First-principles data

According to HSE06 on r2SCAN+rVV10 geometries, Ce-substituted ZrO₂ (monoclinic, P21/c) with a Ce cation fraction of 12.5% (fully relaxed, single Zr₂₈Ce₄O₆₄ SQS) (remark: not checked against measurements) has a total energy relative to the ferroelectric orthorhombic phase (Pca21) of -42.7 meV per formula unit.

At the DFT (r2SCAN) level, monoclinic (P21/c) Hf0.5Zr0.5O2 with In on 12.5% of the cation sites and compensating vacancies on 3.12% of the O sites (stress-free, one quasi-random Hf14Zr14In4O62 cell) (remark: not checked against measurements) shows a total energy relative to the ferroelectric orthorhombic phase (Pca21) of -47.3 meV per formula unit.

According to DFT (LDA), cerium-doped HfO₂, orthorhombic, space group Pbcn (No. 60), 6.25% cation-site doping (fully relaxed, single Hf₃₀Ce₂O₆₄ SQS) (remark: not checked against measurements) has a total energy relative to the ferroelectric orthorhombic phase (Pca21) of 119.9 meV per formula unit.

According to HSE06 on r2SCAN+rVV10 geometries, monoclinic Hf₀.₅Zr₀.₅O₂ (P21/c) with 6.25% of its metal sites occupied by Si and 3.12% of its O sites empty, the vacancies being uncompensated (fully relaxed, single Hf₁₅Zr₁₅Si₂O₆₂ SQS) (remark: not checked against measurements; the polar phase is strongly distorted) has a total energy relative to the ferroelectric orthorhombic phase (Pca21) of -49.2 meV per formula unit.

According to HSE06 on r2SCAN+rVV10 geometries, Hf₀.₅Zr₀.₅O₂:Ga (6.25 cat%) in the monoclinic P21/c phase with compensating V_O on 1.56% of sites (fully relaxed, single Hf₁₅Zr₁₅Ga₂O₆₃ SQS) (remark: not checked against measurements) has a total energy relative to the ferroelectric orthorhombic phase (Pca21) of -62.0 meV per formula unit.

According to DFT (LDA), antipolar orthorhombic (Pbca) HfO2 with La on 3.12% of the cation sites, Sc on 3.12% of the cation sites and compensating vacancies on 1.56% of the O sites (stress-free, one quasi-random Hf30LaScO63 cell) (remark: not checked against measurements) has a total energy relative to the ferroelectric orthorhombic phase (Pca21) of -17.0 meV per formula unit.

At the DFT (r2SCAN) level, antipolar orthorhombic (Pbca) Hf₀.₅Zr₀.₅O₂ doped with 6.25 cat.% Sm, charge-compensated by oxygen vacancies on 1.56% of the O sites (fully relaxed, single Hf₁₅Zr₁₅Sm₂O₆₃ SQS) (remark: not checked against measurements) shows a total energy relative to the ferroelectric orthorhombic phase (Pca21) of -8.1 meV per formula unit.

According to r2SCAN+rVV10, monoclinic (P21/c) ZrO2 with Ba on 9.38% of the cation sites and compensating vacancies on 4.69% of the O sites (stress-free, one quasi-random Zr29Ba3O61 cell) (remark: not checked against measurements; the polar phase is strongly distorted) has a total energy relative to the ferroelectric orthorhombic phase (Pca21) of 13.6 meV per formula unit.

According to DFT (r2SCAN), 6.25% Si-substituted monoclinic HfO₂, P21/c, with dopant layers occupying successive neighbouring cation planes perpendicular to c of the polar phase (relaxed lattice, Hf₃₀Si₂O₆₄ simulation cell) (remark: not checked against measurements) has a total energy relative to the ferroelectric orthorhombic phase (Pca21) of -42.2 meV per formula unit.

According to r2SCAN+rVV10, yttrium and tantalum co-doped ZrO₂, monoclinic P21/c polymorph, 12.5% and 12.5% of cation sites respectively (fully relaxed, single Zr₂₄Y₄Ta₄O₆₄ SQS) (remark: not checked against measurements) has a total energy relative to the ferroelectric orthorhombic phase (Pca21) of -17.7 meV per formula unit.

According to HSE06 on r2SCAN+rVV10 geometries, monoclinic (P21/c) Hf₀.₅Zr₀.₅O₂ with Al on 6.25% and Ce on 3.12% of cation sites and compensating vacancies on 1.56% of O sites (fully relaxed, single Zr₁₅Hf₁₄Al₂CeO₆₃ SQS) (remark: not checked against measurements) has a total energy relative to the ferroelectric orthorhombic phase (Pca21) of -58.1 meV per formula unit.

At the HSE06 on r2SCAN+rVV10 geometries level, ZrO₂:Ga (6.25 cat%) in the monoclinic P21/c phase with compensating V_O on 1.56% of sites (fully relaxed, single Zr₃₀Ga₂O₆₃ SQS) (remark: not checked against measurements) shows a total energy relative to the ferroelectric orthorhombic phase (Pca21) of -58.5 meV per formula unit.

At the DFT (r2SCAN) level, Y/Ta co-doped orthorhombic Pbcn Hf₀.₅Zr₀.₅O₂ with 12.5% Y and 12.5% Ta on the cation sites (fully relaxed, single Hf₁₂Zr₁₂Y₄Ta₄O₆₄ SQS) (remark: not checked against measurements) shows a total energy relative to the ferroelectric orthorhombic phase (Pca21) of 20.9 meV per formula unit.

At the DFT (PBEsol) level, P21/c Hf₀.₂₅Zr₀.₇₅O₂ (fully relaxed, single Zr₂₄Hf₈O₆₄ SQS) (remark: not checked against measurements) shows a total energy relative to the ferroelectric orthorhombic phase (Pca21) of -54.5 meV per formula unit.

At the HSE06 on r2SCAN+rVV10 geometries level, ZrO₂:Co (9.38 cat%) in the monoclinic P21/c phase with compensating V_O on 4.69% of sites (fully relaxed, single Zr₂₉Co₃O₆₁ SQS) (remark: not checked against measurements) shows a total energy relative to the ferroelectric orthorhombic phase (Pca21) of -63.1 meV per formula unit.

According to DFT (LDA), tetragonal (P42/nmc) HfO2 with Dy on 6.25% of the cation sites and compensating vacancies on 1.56% of the O sites (stress-free, one quasi-random Hf30Dy2O63 cell) (remark: the same calculation in r2SCAN+rVV10 missed its lab check) has a total energy relative to the ferroelectric orthorhombic phase (Pca21) of 25.5 meV per formula unit.

At the DFT (r2SCAN) level, Ce-substituted HfO₂ (monoclinic, P21/c) with a Ce cation fraction of 12.5% (fully relaxed, single Hf₂₈Ce₄O₆₄ SQS) (remark: not checked against measurements) shows a total energy relative to the ferroelectric orthorhombic phase (Pca21) of -31.9 meV per formula unit.

According to DFT (r2SCAN), cation-anion co-doped HfO₂ (Sc on 12.5% of metal sites, F on 6.25% of anion sites) in the antipolar orthorhombic Pbca phase (fully relaxed, single Hf₂₈Sc₄O₆₀F₄ SQS) (remark: not checked against measurements) has a total energy relative to the ferroelectric orthorhombic phase (Pca21) of -12.1 meV per formula unit.

At the r2SCAN+rVV10 level, Sn-doped tetragonal HfO₂ (P42/nmc) with 25% of the cation sites substituted (fully relaxed, single Hf₂₄Sn₈O₆₄ SQS) (remark: this method missed its lab check; the tetragonal cell is distorted, and is tetragonal only on average) shows a total energy relative to the ferroelectric orthorhombic phase (Pca21) of 40.1 meV per formula unit.

At the DFT (PBEsol) level, antipolar orthorhombic (Pbca) ZrO2 with La on 6.25% of the cation sites, Ce on 3.12% of the cation sites and compensating vacancies on 1.56% of the O sites (stress-free, one quasi-random Zr29La2CeO63 cell) (remark: not checked against measurements) shows a total energy relative to the ferroelectric orthorhombic phase (Pca21) of -3.0 meV per formula unit.

At the r2SCAN+rVV10 level, antipolar orthorhombic (Pbca) ZrO2 with La on 12.5% of the cation sites and compensating vacancies on 3.12% of the O sites, with the dopants filling adjacent cation planes in turn, normal to the polar phase's a axis (stress-free, Zr28La4O62 cell) (remark: not checked against measurements; a more distorted form of the stress-free polar phase is lower) shows a total energy relative to the ferroelectric orthorhombic phase (Pca21) of -17.9 meV per formula unit.

At the r2SCAN+rVV10 level, HfO₂:Pb (6.25 cat%) in the monoclinic P21/c phase with compensating V_O on 3.12% of sites (fully relaxed, single Hf₃₀Pb₂O₆₂ SQS) (remark: not checked against measurements) shows a total energy relative to the ferroelectric orthorhombic phase (Pca21) of -8.3 meV per formula unit.

According to r2SCAN+rVV10, antipolar orthorhombic (Pbca) HfO2 with N on 6.25% of the anion sites and compensating vacancies on 3.12% of the O sites (stress-free, Hf32O58N4 cell) (remark: not checked against measurements) has a total energy relative to the ferroelectric orthorhombic phase (Pca21) of -3.1 meV per formula unit.

According to DFT (r2SCAN), antipolar orthorhombic (Pbca) Hf₀.₅Zr₀.₅O₂ doped with 18.8 cat.% Er, charge-compensated by oxygen vacancies on 4.69% of the O sites (fully relaxed, single Hf₁₃Zr₁₃Er₆O₆₁ SQS) (remark: not checked against measurements; the polar phase is strongly distorted; a more distorted form of the stress-free polar phase is lower; the antipolar phase is strongly distorted; a more distorted form of the stress-free antipolar phase is lower) has a total energy relative to the ferroelectric orthorhombic phase (Pca21) of -18.2 meV per formula unit.

According to HSE06 on r2SCAN+rVV10 geometries, HfO₂:Ca (3.12 cat%) in the monoclinic P21/c phase with compensating V_O on 1.56% of sites (fully relaxed, single Hf₃₁CaO₆₃ SQS) (remark: not checked against measurements) has a total energy relative to the ferroelectric orthorhombic phase (Pca21) of -64.5 meV per formula unit.

At the r2SCAN+rVV10 level, Pbcn-phase HfO₂ with Co substituting 9.38% of the cations, compensated by O vacancies at 4.69% of O sites (fully relaxed, single Hf₂₉Co₃O₆₁ SQS) (remark: not checked against measurements) shows a total energy relative to the ferroelectric orthorhombic phase (Pca21) of 124.9 meV per formula unit.

According to DFT (r2SCAN), tetragonal (P42/nmc) HfO2 with Al on 12.5% of the cation sites and compensating vacancies on 3.12% of the O sites, with the dopants filling adjacent cation planes in turn, normal to the polar phase's a axis (relaxed lattice, Hf₂₈Al₄O₆₂ simulation cell) (remark: the same calculation in r2SCAN+rVV10 missed its lab check; the tetragonal cell is distorted, and is tetragonal only on average) has a total energy relative to the ferroelectric orthorhombic phase (Pca21) of 14.9 meV per formula unit.

At the DFT (PBEsol) level, t-Hf₀.₅Zr₀.₅O₂:Gd (P42/nmc) with 18.8% Gd on the cation sublattice and 4.69% charge-compensating V_O on the O sublattice (fully relaxed, single Hf₁₃Zr₁₃Gd₆O₆₁ SQS) (remark: the same calculation in r2SCAN+rVV10 missed its lab check; the polar phase is strongly distorted; a more distorted form of the stress-free polar phase is lower; the tetragonal cell is distorted, and is tetragonal only on average; nearer to cubic than to tetragonal) shows a total energy relative to the ferroelectric orthorhombic phase (Pca21) of -76.1 meV per formula unit.

At the HSE06 on r2SCAN+rVV10 geometries level, tetragonal (P42/nmc) HfO2 with Gd on 12.5% of the cation sites, Ti on 6.25% of the cation sites and compensating vacancies on 3.12% of the O sites (stress-free, one quasi-random Hf26Gd4Ti2O62 cell) (remark: the same calculation in r2SCAN+rVV10 missed its lab check; the polar phase is strongly distorted; the tetragonal cell is distorted, and is tetragonal only on average; nearer to cubic than to tetragonal) shows a total energy relative to the ferroelectric orthorhombic phase (Pca21) of -31.9 meV per formula unit.

According to DFT (PBEsol), tetragonal (P42/nmc) HfO2 with Yb on 6.25% of the cation sites and compensating vacancies on 1.56% of the O sites (stress-free, one quasi-random Hf30Yb2O63 cell) (remark: the same calculation in r2SCAN+rVV10 missed its lab check) has a total energy relative to the ferroelectric orthorhombic phase (Pca21) of 40.2 meV per formula unit.

According to HSE06 on r2SCAN+rVV10 geometries, Sc/Ta co-doped orthorhombic Pbcn Hf₀.₅Zr₀.₅O₂ with 6.25% Sc and 6.25% Ta on the cation sites (fully relaxed, single Hf₁₄Zr₁₄Sc₂Ta₂O₆₄ SQS) (remark: not checked against measurements) has a total energy relative to the ferroelectric orthorhombic phase (Pca21) of 3.7 meV per formula unit.

At the DFT (PBEsol) level, Te-substituted ZrO₂ (monoclinic, P21/c) with a Te cation fraction of 12.5% (fully relaxed, single Zr₂₈Te₄O₆₄ SQS) (remark: not checked against measurements) shows a total energy relative to the ferroelectric orthorhombic phase (Pca21) of -51.1 meV per formula unit.